TASK on r2SCAN geometries run on vanadium-doped P6₃mc ZnO with 1.39% substitution on the zinc sublattice (5.9×10²⁰ dopant atoms/cm³), neutral dopants arranged periodically, fixed undoped r2SCAN cell, without spin-orbit interaction (remark: not checked against measurements) finished: calculated majority-spin in-gap impurity band centroid above the valence band edge = 1.47 eV, calculated energy of the in-gap impurity band bottom in the majority-spin channel with respect to the valence band edge = 1.47 eV, calculated energy above Ev of the top of the majority-spin impurity band in the band gap = 1.48 eV, in-gap impurity band filling (majority spin) = 100 %, proportion of the impurity-induced majority-spin gap states residing on vanadium = 81 %, contribution from the neighbours of V to the impurity band in the band gap (majority spin) = 12 %
LAK on r2SCAN geometries run on Mo_Sn-doped Zn2SnO4 (P4122) at 6.25% Sn-site occupancy, 7.7×10²⁰ cm⁻³, neutral dopants arranged periodically, fixed undoped r2SCAN cell, without spin-orbit interaction (remark: not checked against measurements) finished: calculated majority-spin in-gap impurity band centroid above the valence band edge = 1.65 eV, calculated energy of the in-gap impurity band bottom in the majority-spin channel with respect to the valence band edge = 1.56 eV, calculated energy above Ev of the top of the majority-spin impurity band in the band gap = 1.74 eV, in-gap impurity band filling (majority spin) = 100 %, proportion of the impurity-induced majority-spin gap states residing on molybdenum = 72 %, contribution from the neighbours of Mo to the impurity band in the band gap (majority spin) = 17 %
r2SCAN meta-GGA run on bulk AlAs (F-43m) in which Ge substitutes for 6.25% of the Al (N_Ge = 1.4×10²¹ cm⁻³), neutral dopants arranged periodically, fixed undoped r2SCAN cell, without spin-orbit interaction (remark: not checked against measurements; its carriers are neither clearly free nor bound) finished: calculated majority-spin in-gap impurity band centroid above the valence band edge = 1.68 eV, calculated energy of the in-gap impurity band bottom in the majority-spin channel with respect to the valence band edge = 1.40 eV, calculated energy above Ev of the top of the majority-spin impurity band in the band gap = 1.79 eV, in-gap impurity band filling (majority spin) = 86 %, proportion of the impurity-induced majority-spin gap states residing on germanium = 30 %, contribution from the neighbours of Ge to the impurity band in the band gap (majority spin) = 43 %
TASK on r2SCAN geometries run on Ge-substituted GaP (F-43m, 3.12% Ge occupancy on the Ga site, 7.7×10²⁰ cm⁻³), neutral dopants arranged periodically, fixed undoped r2SCAN cell, without spin-orbit interaction (remark: not checked against measurements; its carriers are neither clearly free nor bound) finished: calculated majority-spin in-gap impurity band centroid above the valence band edge = 2.26 eV, calculated energy of the in-gap impurity band bottom in the majority-spin channel with respect to the valence band edge = 1.87 eV, calculated energy above Ev of the top of the majority-spin impurity band in the band gap = 2.40 eV, in-gap impurity band filling (majority spin) = 73 %, proportion of the impurity-induced majority-spin gap states residing on germanium = 25 %, contribution from the neighbours of Ge to the impurity band in the band gap (majority spin) = 37 %
TASK on r2SCAN+rVV10 geometries run on technetium-doped 2H-MoTe2 (P63/mmc) at a doping level of 5.4×10²⁰ atoms/cm³ (4.17% Mo-site substitution), bulk vdW solid, neutral dopant array, undoped-host lattice parameters from r2SCAN+rVV10, site point group mm2, SOC off (remark: not checked against measurements; another form is close in energy, and other methods may prefer it) finished: calculated majority-spin in-gap impurity band centroid above the valence band edge = 0.54 eV, calculated energy of the in-gap impurity band bottom in the majority-spin channel with respect to the valence band edge = 0.41 eV, calculated energy above Ev of the top of the majority-spin impurity band in the band gap = 0.60 eV, in-gap impurity band filling (majority spin) = 100 %, proportion of the impurity-induced majority-spin gap states residing on technetium = 24 %, contribution from the neighbours of Tc to the impurity band in the band gap (majority spin) = 13 %
TASK on r2SCAN+rVV10 geometries run on fluorine-doped 2H-MoTe2 (P63/mmc) at a doping level of 5.4×10²⁰ atoms/cm³ (2.08% Te-site substitution), bulk van der Waals crystal, ordered neutral dopants, lattice fixed at undoped-host r2SCAN+rVV10 values, m (Cs) site, without spin-orbit coupling (remark: not checked against measurements; another form is close in energy, and other methods may prefer it) finished: calculated majority-spin in-gap impurity band centroid above the valence band edge = 0.26 eV, calculated energy of the in-gap impurity band bottom in the majority-spin channel with respect to the valence band edge = 0.25 eV, calculated energy above Ev of the top of the majority-spin impurity band in the band gap = 0.29 eV, in-gap impurity band filling (majority spin) = 100 %, proportion of the impurity-induced majority-spin gap states residing on fluorine = 4 %, contribution from the neighbours of F to the impurity band in the band gap (majority spin) = 53 %
r2SCAN meta-GGA run on S-substituted AlN (P63mc, N-site dopant fraction 6.25%, dopant concentration 3.0×10²¹ cm⁻³), neutral dopants arranged periodically, fixed undoped r2SCAN cell, without spin-orbit interaction (remark: not checked against measurements) finished: calculated majority-spin in-gap impurity band centroid above the valence band edge = 3.25 eV, calculated energy of the in-gap impurity band bottom in the majority-spin channel with respect to the valence band edge = 2.70 eV, calculated energy above Ev of the top of the majority-spin impurity band in the band gap = 3.51 eV, in-gap impurity band filling (majority spin) = 100 %, proportion of the impurity-induced majority-spin gap states residing on sulfur = 1 %, contribution from the neighbours of S to the impurity band in the band gap (majority spin) = 37 %
TASK on r2SCAN geometries run on AlN (P63mc) with Pb on 2.78% of the Al sites (1.3×10²¹ cm⁻³), periodic array of neutral dopants, at the undoped r2SCAN lattice, no spin-orbit coupling (remark: not checked against measurements) finished: calculated majority-spin in-gap impurity band centroid above the valence band edge = 2.82 eV, calculated energy of the in-gap impurity band bottom in the majority-spin channel with respect to the valence band edge = 2.65 eV, calculated energy above Ev of the top of the majority-spin impurity band in the band gap = 2.91 eV, in-gap impurity band filling (majority spin) = 100 %, proportion of the impurity-induced majority-spin gap states residing on lead = 35 %, contribution from the neighbours of Pb to the impurity band in the band gap (majority spin) = 54 %
r2SCAN meta-GGA run on ZnTe (F-43m) with Ga on 6.25% of the Zn sites (1.1×10²¹ cm⁻³), periodic array of neutral dopants, at the undoped r2SCAN+rVV10 lattice, no spin-orbit coupling (remark: not checked against measurements; its carriers are neither clearly free nor bound) finished: calculated majority-spin in-gap impurity band centroid above the valence band edge = 1.59 eV, calculated energy of the in-gap impurity band bottom in the majority-spin channel with respect to the valence band edge = 1.23 eV, calculated energy above Ev of the top of the majority-spin impurity band in the band gap = 1.68 eV, in-gap impurity band filling (majority spin) = 96 %, proportion of the impurity-induced majority-spin gap states residing on gallium = 30 %, contribution from the neighbours of Ga to the impurity band in the band gap (majority spin) = 49 %
TASK on r2SCAN geometries run on In-substituted ZnSe (F-43m, 3.12% In occupancy on the Zn site, 6.9×10²⁰ cm⁻³), neutral dopants arranged periodically, fixed undoped r2SCAN cell, without spin-orbit interaction (remark: not checked against measurements; its carriers are neither clearly free nor bound) finished: calculated majority-spin in-gap impurity band centroid above the valence band edge = 2.57 eV, calculated energy of the in-gap impurity band bottom in the majority-spin channel with respect to the valence band edge = 2.27 eV, calculated energy above Ev of the top of the majority-spin impurity band in the band gap = 2.63 eV, in-gap impurity band filling (majority spin) = 100 %, proportion of the impurity-induced majority-spin gap states residing on indium = 33 %, contribution from the neighbours of In to the impurity band in the band gap (majority spin) = 51 %
r2SCAN meta-GGA run on Fd-3m Si_(1−x)Cd_x with x = 1.56% (7.7×10²⁰ substitutional Cd atoms per cm³), neutral dopants arranged periodically, fixed undoped r2SCAN cell, without spin-orbit interaction (remark: not checked against measurements; its carriers are neither clearly free nor bound; the valence band edge is ill-defined) finished: calculated majority-spin in-gap impurity band centroid above the valence band edge = 0.11 eV, calculated energy of the in-gap impurity band bottom in the majority-spin channel with respect to the valence band edge = -0.07 eV, calculated energy above Ev of the top of the majority-spin impurity band in the band gap = 0.32 eV, in-gap impurity band filling (majority spin) = 76 %, proportion of the impurity-induced majority-spin gap states residing on cadmium = 14 %, contribution from the neighbours of Cd to the impurity band in the band gap (majority spin) = 24 %
HSE06 on r2SCAN geometries run on Sn-substituted AlN (P63mc, Al-site dopant fraction 6.25%, dopant concentration 3.0×10²¹ cm⁻³), neutral dopants arranged periodically, fixed undoped r2SCAN cell, without spin-orbit interaction (remark: not checked against measurements) finished: calculated majority-spin in-gap impurity band centroid above the valence band edge = 4.06 eV, calculated energy of the in-gap impurity band bottom in the majority-spin channel with respect to the valence band edge = 3.38 eV, calculated energy above Ev of the top of the majority-spin impurity band in the band gap = 4.37 eV, in-gap impurity band filling (majority spin) = 100 %, proportion of the impurity-induced majority-spin gap states residing on tin = 33 %, contribution from the neighbours of Sn to the impurity band in the band gap (majority spin) = 53 %